Crystal; Space group; Functional; Result
Pd3HgO6; Cmmm; DFT-PBEsol; lowest Γ-point phonon frequency excluding acoustic modes (imaginary reported as negative) 75.33 cm-1
V₂Pt₂S₆TeSe; Cm; MS1; calculated electronic band gap 0.00 eV